Simulation summary

CNH* on Si-terminated C54-TiSi2(111) was studied in optB88-vdW//rev-vdW-DF2 (remark: the same calculation in rev-vdW-DF2 missed its lab check; the surface itself rearranges), where its ΔE_form with CH4, NH3 and H2 gases as the energy reference equals 2.06 eV.

Within r2SCAN+rVV10//rev-vdW-DF2, Mo(NH3)(PF3)5 bound to the (001) face of β-Mo2N terminated by both molybdenum and nitrogen (remark: the same calculation in rev-vdW-DF2 missed its lab check) is found to have an E_f [Mo(s)/HF(g)/PH3(g)/NH3(g)/H2(g) references] of -12.23 eV.

Within HISS, F on O's site in amorphous InGaZnO4 (cooled at 270 K/ps) (mean over sites, Fermi level at the conduction band minimum, against ½F2 and ½O2) (remark: a learned potential made the glass; not checked against measurements) is found to have an E^f (q = +1) of -0.34 eV.

Within rev-vdW-DF2, CH3N(CH3)CHC(CH3)O adsorbed on δ-Ni2Si(100) (b < a < c setting) with Ni termination (remark: this method missed its lab check) is found to have a reaction energy of formation from gaseous CH4, H2O, NH3 and H2 of 3.65 eV.

Within PBEsol on r2SCAN geometries, W-site vacancy in a-W50Si20N30 (arithmetic mean over sites) (remark: not checked against measurements; a learned potential made the glass; sites were chosen for an easy hop of the host's atom) is found to have a vacancy formation energy relative to bulk W of 1.54 eV.

SiI on Si-terminated NiSi2(111) was studied in optB88-vdW//rev-vdW-DF2 (remark: the same calculation in rev-vdW-DF2 missed its lab check), where its ΔE_form with SiH4, HI and H2 gases as the energy reference equals -1.08 eV.

Within r2SCAN+rVV10//rev-vdW-DF2, CCHCHCCC adsorbed on the Ru(10-11) surface (remark: the same calculation in rev-vdW-DF2 missed its lab check) is found to have a formation energy relative to CH4(g) and H2(g) of 5.91 eV.

O at an interstitial site in amorphous In-Ga-Zn oxide (In:Ga:Zn = 1:1:4 at. ratio) (at a site where it rests at charge 0 as a peroxide ion, with O bonded to Zn at 2.02 Å, Zn at 2.06 Å, In at 2.62 Å, and O bonded to Zn at 2.03 Å, Zn at 2.05 Å, Zn at 2.10 Å, Fermi level at the conduction band minimum, against ½O2) was studied in HSE06 (relaxed in HSE06) (remark: a learned potential made the glass; not checked against measurements, and a related check on crystals missed; one site in one model), where its E^f (q = 0) equals 0.75 eV, its E^f (q = -1) equals 0.21 eV and its E^f (q = -2) equals -0.69 eV.

Within HSE06 hybrid DFT, interstitial F in amorphous In-Ga-Zn oxide (In:Ga:Zn = 3:1:1) (at a site where it rests at charge -1 as a fluoride ion, with F bonded to In at 2.15 Å, In at 2.27 Å, In at 2.38 Å, Fermi level at the conduction band minimum, against ½F2) (remark: a learned potential made the glass; not checked against measurements; one site in one model; includes a lasting rearrangement of the glass) is found to have an E^f (q = -1) of -2.62 eV.

CHCHCHCHCH adsorbed on Ir(111) was studied in r2SCAN+rVV10//rev-vdW-DF2 (remark: the same calculation in rev-vdW-DF2 missed its lab check), where its formation energy relative to CH4(g) and H2(g) equals 4.14 eV.

a doubly H-occupied O vacancy in amorphous indium gallium zinc oxide (In:Ga:Zn = 2:3:1) (mean over sites, EF = E_CBM, vs. ½O2 and ½H2) was studied in HSE06 (relaxed in HSE06) (remark: a learned potential made the glass; not checked against measurements), where its E^f (q = +2) equals 3.06 eV and its E^f (q = 0) equals 3.98 eV.

Within RPBE//rev-vdW-DF2, adsorbed SiHN(C(CH3)(NCH(CH3)2))(CH(CH3)2) on cobalt (0001) (remark: the same calculation in rev-vdW-DF2 missed its lab check) is found to have a reaction energy of formation from gaseous CH4, NH3, SiH4 and H2 of 8.14 eV.

nitrogen substituting for oxygen in amorphous indium gallium oxide with In:Ga = 1:5 (at an O site with original Ga–O bond lengths of 1.84, 1.84 and 1.92 Å, EF at the CBM, referenced to ½N2 and ½O2) was studied in HSE06 hybrid DFT (remark: a learned potential made the glass; not checked against measurements, and a related check on crystals missed; a single hole may be bound too weakly; one site in one model), where its E^f (q = 0) equals 4.29 eV.

an interstitial H atom near the interface of a SiO2 layer on Si(111) (5.3 Å into the amorphous SiO2 from interface 2, bonded to 1 O at charge +1, bonded to 1 Si at charge -1, Fermi level at the VBM of Si, against H2 molecules) was studied in r2SCAN meta-GGA (remark: one site in one model; not checked against measurements), where its defect formation energy E_f for q = +1 equals 1.22 eV, its defect formation energy E_f for q = 0 equals 2.31 eV and its defect formation energy E_f for q = -1 equals 2.71 eV.

Within r2SCAN+rVV10//rev-vdW-DF2, surface-bound Ir(CO)3 on IrSi (011) in the b < a < c axis setting, Si-terminated (remark: the same calculation in rev-vdW-DF2 missed its lab check) is found to have a formation energy taking Ir(s), CH4(g), H2O(g) and H2(g) as the reference states of 4.24 eV.

Al(CH3CH(CH2)CH3)2 adsorbed on Al-terminated γ-TiAl(110) was studied in r2SCAN+rVV10//rev-vdW-DF2 (remark: the same calculation in rev-vdW-DF2 missed its lab check; some starts fell apart, so it may be short-lived; the slab's lower magnetic state isn't used), where its formation energy referenced to solid Al and gas-phase CH4 and H2 equals 4.50 eV.

Al(N(CH3)2) adsorbed on W(110) was studied in rev-vdW-DF2 (remark: this method missed its lab check), where its formation energy taking Al(s), CH4(g), NH3(g) and H2(g) as the reference states equals 0.01 eV.

cyclo[CH2CH2CHCHCH] adsorbed on Sc/Si-terminated ScSi(010) (axes c < a < b) was studied in rev-vdW-DF2 (remark: this method missed its lab check), where its formation energy relative to CH4(g) and H2(g) equals 4.11 eV.

Within rev-vdW-DF2, SiClI on Si-terminated CoSi2(111) (remark: this method missed its lab check) is found to have a reaction energy of formation from gaseous HCl, SiH4, HI and H2 of -2.48 eV.

CH3N(C)CH adsorbed on the Rh(111) surface was studied in r2SCAN+rVV10//rev-vdW-DF2 (remark: the same calculation in rev-vdW-DF2 missed its lab check; the slab's lower magnetic state isn't used), where its ΔE_form with CH4, NH3 and H2 gases as the energy reference equals 3.86 eV.

Within HISS, molecular H2 trapped interstitially in an amorphous In/Ga/Zn oxide, In:Ga:Zn = 1:4:1 (mean for sites next to voids, Fermi energy at the conduction band edge, with respect to gaseous H2) (remark: a learned potential made the glass; not checked against measurements) is found to have a formation energy of intact H2 in charge state 0 of 0.23 eV.

NiF* on NiSi(010) (Ni/Si termination, cell with b < a < c) was studied in RPBE//rev-vdW-DF2 (remark: the same calculation in rev-vdW-DF2 missed its lab check), where its formation energy referenced to solid Ni and gas-phase HF and H2 equals -0.50 eV.

Within HISS, an interstitial O2 molecule in amorphous In-Ga-Zn oxide (In:Ga:Zn = 2:1:2) (at a site beside a void where it rests at charge 0 as a triplet O2 molecule, with O bonded to no metal, and O bonded to no metal, Fermi level at the conduction band minimum, against O2 gas) (remark: a learned potential made the glass; not checked against measurements, and a related check on crystals missed; without dispersion; one site in one model) is found to have an E^f (q = 0) of 0.37 eV, an E^f (q = -1) of -0.30 eV and an E^f (q = -2) of -0.41 eV.

CH3CH on Si-terminated tetragonal MoSi2(112) was studied in r2SCAN+rVV10//rev-vdW-DF2 (remark: the same calculation in rev-vdW-DF2 missed its lab check), where its formation energy relative to CH4(g) and H2(g) equals 1.25 eV.